Computed values

According to HSEsol+SOC, the (100) facet of tetragonal HfTiSi in P4/nmm, no. 129 (thickness t = 11.2 Å) (remark: doubtful: it includes the strain energy of another functional's geometry) has an E_surf of 2.6 J/m².
At the PBEsol level, the (100) facet of tetragonal UCoP2 in P4/nmm, no. 129 (thickness t = 3.7 Å) shows an E_surf of 1.7 J/m².
According to MACE-MPA-0 (machine-learned potential), the (100) facet of tetragonal Y5SnS4 in I4/m, no. 87 (thickness t = 13.3 Å) has an E_surf of 0.7 J/m².
At the MACE-MPA-0 (machine-learned potential) level, the (100) facet of monoclinic BaSnNb2O8 in C2/m, no. 12 (thickness t = 4.5 Å) shows an E_surf of 1.4 J/m².
According to PBEsol, the (110) facet of orthorhombic PbBrI in Pnma, no. 62 (thickness t = 10.0 Å) has an E_surf of 0.2 J/m².
At the HSE06 level, the (110) surface of Rb2CdZn2O4 in C2/m (9.8 Å film) (remark: doubtful: the reference from which the result counts may be unsound) shows an E_surf of 0.4 J/m².
At the HSEsol level, the (100) surface of CdZn4S5 in Imm2 (3.8 Å film) (remark: doubtful: it includes the strain energy of another functional's geometry) shows an E_surf of 0.4 J/m².
At the PBEsol level, the (100) surface of Y3Fe2B2N3 in I4/mmm (3.4 Å film) shows an E_surf of 2.2 J/m².
According to HISS, the (110) surface of RuCoCuAl in F-43m (4.1 Å film) (remark: doubtful: it includes the strain energy of another functional's geometry) has an E_surf of 1.5 J/m².
At the vdW-DF-cx level, the (010) facet of monoclinic ZnSnPSb in Cc, no. 9 (thickness t = 12.7 Å) (remark: doubtful: it includes the strain energy of another functional's geometry) shows an E_surf of 0.7 J/m².
According to HSE06, the (010) facet of monoclinic Cd2Hg2STe3 in Cm, no. 8 (thickness t = 6.7 Å) (remark: doubtful: it includes the strain energy of another functional's geometry) has an E_surf of 0.2 J/m².
At the MACE-MPA-0 (machine-learned potential) level, the (010) facet of orthorhombic Pd2B in Pnnm, no. 58 (thickness t = 5.1 Å) shows an E_surf of 1.6 J/m².
According to r2SCAN+rVV10, the (100) facet of tetragonal WCoPt2 in I4/mmm, no. 139 (thickness t = 7.5 Å) (remark: doubtful: it includes the strain energy of another functional's geometry) has an E_surf of 2.8 J/m².
At the HSE06 level, the (110) facet of tetragonal TaPd5Zn4 in P4/mmm, no. 123 (thickness t = 6.0 Å) (remark: doubtful: it includes the strain energy of another functional's geometry) shows an E_surf of 1.6 J/m².
At the HSE12s level, the (100) facet of tetragonal BaPdGeSi2 in I4mm, no. 107 (thickness t = 4.4 Å) (remark: doubtful: it includes the strain energy of another functional's geometry) shows an E_surf of 0.8 J/m².
At the rev-vdW-DF2 level, the (11-20) facet of rhombohedral InGa3BP5 in R3m, no. 160 (thickness t = 5.7 Å) (remark: doubtful: it includes the strain energy of another functional's geometry) shows an E_surf of 0.7 J/m².